Computed values

wurtzite AlN (space group P63mc), Be on Al's site next to interstitial H, charge -1, spin 1/2, about Cs symmetry, nucleus: N with 1 Be at 1.86 Å, 3 Al at 1.87 to 1.91 Å and 1 H at 2.01 Å, 2.01 Å from the atom with the most spin, mean of 2 alike | HSE06 (remark: this charge is never the stable one) | principal ¹⁴N hyperfine value (smallest in size): 14.8 MHz | principal ¹⁴N hyperfine value (middle in size): 14.8 MHz | principal ¹⁴N hyperfine value (largest in size): 28.5 MHz | core-polarization part of the isotropic ¹⁴N hyperfine coupling: -4.14 MHz
m-ZrO2, N_O-Y_Zr pair, charge +3, spin 1/2, on the O site with 3 Zr at a mean 2.09 Å, about C1 symmetry, nucleus: N with 2 O at 1.34 to 1.36 Å and 2 Zr at 2.42 to 2.62 Å, part of the defect and with the most spin | HSE06 | principal ¹⁴N hyperfine value (smallest in size): 0.38 MHz | principal ¹⁴N hyperfine value (middle in size): 1.93 MHz | principal ¹⁴N hyperfine value (largest in size): 122 MHz | core-polarization part of the isotropic ¹⁴N hyperfine coupling: -39.7 MHz
4H-SiC, Ti_Si-N_i pair, 4H polytype, charge 0, spin 1/2, on the quasi-cubic site of Si, about Cs symmetry, nucleus: N with 1 C at 1.34 Å, 1 Si at 1.67 Å and 1 Ti at 1.92 Å, part of the defect and with the most spin | HSE06 | principal ¹⁴N hyperfine value (smallest in size): -5.35 MHz | principal ¹⁴N hyperfine value (middle in size): -6.79 MHz | principal ¹⁴N hyperfine value (largest in size): 75.6 MHz | core-polarization part of the isotropic ¹⁴N hyperfine coupling: -27.8 MHz
BN (space group F-43m), Co on B's site, charge +1, spin 1/2, about Cs symmetry, nucleus: N with 4 B at 1.54 to 1.57 Å, 3.97 Å from the atom with the most spin | HSE06 | principal ¹⁴N hyperfine value (smallest in size): 3.22 MHz | principal ¹⁴N hyperfine value (middle in size): 3.29 MHz | principal ¹⁴N hyperfine value (largest in size): 5.98 MHz | core-polarization part of the isotropic ¹⁴N hyperfine coupling: -0.74 MHz